Computed values

Calculations on ScAuSe$_2$ (R$\bar{3}$m, #166) with HSE06 yield a calculated energy gap of 1.5 eV.